Calculated properties

Crystal	Symmetry	Case	Method	Remark	Result
Cr5NiS8	P-1	-	PBEsol	not the ground state	volume 14.8 Å^3/atom
Hg₃Zn₂Te₅(100)	I4̄m2, No. 119	8.9 Å slab	HISS	-	computed min. direct gap 1.829 eV
Cd₂HgZn₅S₈	Cm, No. 8	phosphorus atom occupying a sulfur lattice site (site 8 of 8), 12.5% P doping	PBEsol	-	computed width of the largest electronic gap close to EF 0.596 eV; computed highest occupied to lowest unoccupied eigenvalue gap 0.000 eV
double hexagonal close-packed FeH(112̄0)	-	6.5 Å slab	r²SCAN+rVV10	-	density of electronic states g(E) within roughly 0.2 eV on either side of the Fermi level 0.325 states/eV per atom; spin polarisation of the electronic states near the Fermi level -51.59 %; highest spin magnetic moment among all atomic sites 2.720 μB